Calculations on Rh self-diffusion along the Σ3 (111)[1-10] symmetric tilt grain boundary in fcc Rh with GGA-PBEsol (remark: the same calculation in r2SCAN missed its lab check) yield an activation energy including any defect formation (along [1-10]) of 3.62 eV, an activation energy including any defect formation (along [11-2]) of 3.62 eV and an activation energy in the easiest direction minus the bulk's of -0.45 eV.

With RPBE-D3//r²SCAN+rVV10, we obtain for NH₂/fluorinated m-ZrO₂(1̄11) (18.0 F nm⁻²) (coverage 0.75 × 10¹⁴ cm⁻², molecular state) (remark: not checked against measurements; the surface is metastable, as it has a lower form) an adsorption energy (negative if bound) of -0.75 eV.